With HSE06, we obtain for a defect pair of a substitutional sulfur atom and a substitutional selenium atom in diamond cubic Si (charge state +1, total spin 1/2, approximate point group C3v) (remark: probably depends on the cell's size; sensitive to the k-mesh) a net spin on all the S atoms of 0.02 electrons, a net spin on all the Se atoms of 0.02 electrons and a net spin on all the Si atoms of 0.96 electrons.